DFT results

According to DFT (r2SCAN), a neutral vacant thallium site in hexagonal Ho5Tl3 in P6_3/mcm, #193 (Tl-rich) has a defect formation energy of 2.24 eV.
According to DFT (r2SCAN), a neutral vacant selenium site in monoclinic Ba2SiSe4 in P2_1/m, #11 (Se-rich) has a defect formation energy of 2.59 eV.
At the DFT (r2SCAN) level, a neutral O vacancy in PbGe4O9 in P321 (O-rich) shows a defect formation energy of 3.08 eV.
According to DFT (r2SCAN), a neutral vacant oxygen site in monoclinic Ti5NbO12 in C2/m, #12 (O-rich) has a defect formation energy of 5.20 eV.
At the r2SCAN+rVV10 level, a neutral vacant silver site in monoclinic RbAgHfTe3 in P2_1/m, #11 (Ag-rich) shows a defect formation energy of 0.60 eV.
According to r2SCAN+rVV10, a neutral Mg vacancy in Mg3HgTe4 in I-42m (Mg-rich) has a defect formation energy of 3.79 eV.
According to r2SCAN+rVV10, a neutral vacant tellurium site in tetragonal AgAlSnTe4 in I-4, #82 (Te-rich) has a defect formation energy of 1.82 eV.
At the DFT (LDA) level, a neutral vacant tin site in tetragonal BaAuSn3 in I4mm, #107 (Sn-rich) shows a defect formation energy of 1.13 eV.
At the DFT (r2SCAN) level, a neutral N vacancy in La3B2N4 in Immm (N-rich) shows a defect formation energy of 3.21 eV.
At the r2SCAN+rVV10 level, a neutral Cu vacancy in Cu2CdGeTe4 in I-42m (Cu-rich) shows a defect formation energy of 0.12 eV.
At the DFT (r2SCAN) level, a neutral vacant oxygen site in orthorhombic HfSnO4 in Cmmm, #65 (O-rich) shows a defect formation energy of 4.92 eV.
At the DFT (r2SCAN) level, a neutral vacant zirconium site in hexagonal CaZrAu2Ga2 in P-6m2, #187 (Zr-rich) shows a defect formation energy of 2.32 eV.